compound & theory & remark & result \\
\hline
isolated Ti adatom on Rh(111) under 1.5% biaxial tensile strain & r²SCAN+rVV10 & not checked against measurements; the slab's magnetism may be an artefact & hopping diffusion barrier in the easiest direction 0.319 eV \\
one Au atom adsorbed on Si(111) with each topmost Si atom capped by a single F & DFT (PBEsol) & the same calculation in r2SCAN+rVV10 missed its lab check on barriers; the adatom is metastable, as it's lower once it enters or rearranges the surface; it may sink or react before it hops; an idealized termination & hopping diffusion barrier in the easiest direction 0.243 eV \\
a single Ag adatom on Cu(110) under 1.5% of biaxial tension & RPBE & not checked against measurements & hopping diffusion barrier in the easiest direction 0.226 eV; hopping diffusion barrier in the second easiest direction 0.762 eV; barrier for exchange with a surface atom 0.428 eV \\
lone Ru adatom on two epitaxial Cu monolayers strained to the in-plane lattice of the underlying Pt(111) & r²SCAN+rVV10 & not checked against measurements; the search for paths was incomplete; the adatom is metastable, as it's lower once it enters or rearranges the surface; it may sink or react before it hops; a saddle lies slightly off the traced path; the adatom is partly embedded, or the surface buckles under it; functionals disagree on its spin; the slab's magnetism may be an artefact; the added element's arrangement is assumed & hopping diffusion barrier in the easiest direction 0.222 eV; hopping diffusion barrier in the second easiest direction 0.222 eV; barrier for exchange with a surface atom 0.070 eV \\
lone W adatom on two epitaxial Ir monolayers strained to the in-plane lattice of the underlying Ru(0001) & r²SCAN+rVV10 & not checked against measurements; the program warned about an electronic state; the added element's arrangement is assumed & hopping diffusion barrier in the easiest direction 0.692 eV \\
lone Ni ad-atom on Mo(100) & DFT (PBEsol) & the same calculation in r2SCAN+rVV10 missed its lab check on barriers & hopping diffusion barrier in the easiest direction 1.083 eV \\
single bismuth adatom on the clean (001) face of tetragonal W$_{2}$N isostructural with β-Mo$_{2}$N & r²SCAN+rVV10 & this method missed its lab check on barriers; the slab's magnetism may be an artefact; the surface is metastable, as it has a lower form & hopping diffusion barrier in the easiest direction 1.576 eV \\
single copper adatom on aluminum (111) subjected to 1.5% in-plane biaxial compression & RPBE & not checked against measurements & hopping diffusion barrier in the easiest direction 0.042 eV; barrier for exchange with a surface atom 0.553 eV \\
single V adatom on monolayer WSe$_{2}$ & r²SCAN+rVV10 & this method missed its lab check on barriers & hopping diffusion barrier in the easiest direction 0.443 eV \\
a single Mg adatom on bare ZrN(100) & r²SCAN+rVV10 & this method missed its lab check on barriers; the program warned about an electronic state & hopping diffusion barrier in the easiest direction 0.503 eV \\
lone Ni ad-atom on Zn(0001) & DFT (PBEsol) & the same calculation in r2SCAN+rVV10 missed its lab check on barriers; the adatom is partly embedded, or the surface buckles under it & hopping diffusion barrier in the easiest direction 0.009 eV; barrier for exchange with a surface atom 0.504 eV \\
isolated Mg adatom on the bare GaN(10$\bar{1}$0) surface & rev-vdW-DF2 & the same calculation in r2SCAN+rVV10 missed its lab check on barriers; the adatom is metastable, as it's lower once it enters or rearranges the surface & hopping diffusion barrier in the easiest direction 0.233 eV; hopping diffusion barrier in the second easiest direction 1.051 eV \\
lone Ag ad-atom on Nb(100) & RPBE & the same calculation in r2SCAN+rVV10 missed its lab check on barriers & hopping diffusion barrier in the easiest direction 0.390 eV \\
Mn₁ on bare wurtzite ZnO(10$\bar{1}$0) & HSE06//r²SCAN+rVV10 & the same calculation in r2SCAN+rVV10 missed its lab check on barriers; the adatom is metastable, as it's lower once it enters or rearranges the surface & hopping diffusion barrier in the easiest direction 0.078 eV; hopping diffusion barrier in the second easiest direction 1.351 eV \\
isolated Pt adatom on Ti(0001) under 1.5% biaxial tensile strain & RPBE & not checked against measurements & hopping diffusion barrier in the easiest direction 0.238 eV \\
lone W adatom on biaxially stretched graphene (3% tensile strain) & r²SCAN+rVV10 & this method missed its lab check on barriers; functionals disagree on its spin & hopping diffusion barrier in the easiest direction 0.028 eV \\
lone Cr ad-atom on Au(111) & DFT (PBEsol) & the same calculation in r2SCAN+rVV10 missed its lab check on barriers & hopping diffusion barrier in the easiest direction 0.077 eV \\
isolated N atom adsorbed on the basal plane of single-layer 1T-PtS$_{2}$ & r²SCAN+rVV10 & this method missed its lab check on barriers; the adatom is metastable, as it's lower once it enters or rearranges the surface; it may sink or react before it hops & hopping diffusion barrier in the easiest direction 1.755 eV \\